- rubidium scandium antimonide Rb$_3$ScSb$_2$ [#72]: r2SCAN + SOC spin-orbit-induced spin splitting in the valence band 0.00 meV, spin-splitting parameter α of the valence band 0.00 eV Å, conduction-band spin splitting 0.00 meV, CB spin-splitting coefficient α 0.00 eV Å
- Na2MoF8 [P1]: r2SCAN shifted to the HSE06 gap refractive index in the long-wavelength limit 1.60, ε$_{inf}$ 2.57, index of refraction at 589 nm 1.63, birefringence in the long-wavelength limit 0.019, birefringence at 589 nm 0.019, Abbe number V$_d$ 36
- Ca-Au-Zn compound Ca$_2$Au$_5$Zn$_4$ [#71]: r2SCAN meta-GGA average Bader volume of Ca 14.7 Å³, average Bader volume of Au 25.8 Å³, average Bader volume of Zn 15.3 Å³
- potassium rhodium fluoride K$_2$RhF$_8$ [#12]: r2SCAN meta-GGA NN Rh–F separation 1.83 Å, closest F–F contact distance 1.98 Å, NN K–F separation 2.60 Å
- Rb$_2$NpCl$_4$F$_2$ [#12]: r2SCAN+rVV10 shifted to the HSE06 gap direct optical absorption onset E$_{onset}$ at 1 μm⁻¹ 3.91 eV, calculated energy difference ΔE (absorption onset minus band gap) 0.15 eV, direct optical absorption onset E$_{onset}$ at 10 μm⁻¹ 6.33 eV, direct optical absorption coefficient α at λ = 589 nm 0.00 per μm, η$_{max}$ of an ideal 0.5 μm thick solar cell (direct transitions only) 0.1 %
- potassium lithium palladium fluoride K$_3$Li$_2$PdF$_9$ [#164]: r2SCAN meta-GGA average electron effective mass 4.40 m_0
- TiMoSn4 [I4/mcm]: r2SCAN meta-GGA calculated band gap including spin-orbit coupling 0.00 eV
- lithium mercury cadmium fluoride LiHg$_2$CdF$_8$ [#2]: HSE06 hybrid DFT maximum absolute local magnetic moment on Hg (atomic-sphere integration) 0.16 μB, maximum absolute local magnetic moment on F (atomic-sphere integration) 0.12 μB
- Zr-Fe-Rh-Zn compound ZrFeRh$_4$Zn$_2$ [#123]: r2SCAN meta-GGA formation energy from the elements -0.63 eV atom⁻¹
- Fe-Co compound FeCo$_7$ [#123]: r2SCAN meta-GGA bulk modulus B 207 GPa
- Ba2Zn15Al2 [R-3m]: r2SCAN meta-GGA reflectance at 450 nm 74 %, reflectance at 550 nm 74 %, reflectance at 633 nm 73 %, reflectance at 650 nm 72 %
- Fr$_2$LiCmBr$_6$ [#225]: r2SCAN+rVV10 formation energy relative to the convex hull 0.0 meV/atom, ρ$_{calc}$ 5.71 g cm⁻³, total magnetic moment 7 μB per formula unit, formation energy with SOC -2.016 eV atom⁻¹